Calculations on a surface Ni atom (bonded to 4 Si, and to Cl of the adsorbate; 0.1 Å above the adsorbate-free surface's top heavy atom) beside reacted AlMeCl2 (split into AlCl2 (on Ni and Si) and CH3 (on Si)) on clean NiSi(010) surface (indexed in Pnma with b as the shortest axis) (coverage 0.89 × 10¹⁴ cm⁻²) with r2SCAN ΔSCF on r2SCAN+rVV10 geometries (remark: its lab check passed, but had no case like this; the thin slab distorts; the surface is metastable, as it has a lower form; other products may be lower) yield a Ni 2p3/2 chemical shift referenced to the substrate's own Ni 2p3/2 line of -0.98 eV, an initial-state component of the Ni 2p3/2 binding energy shift with respect to the substrate line of -0.95 eV and a Ni 2p3/2 final-state shift vs. the substrate line of -0.03 eV.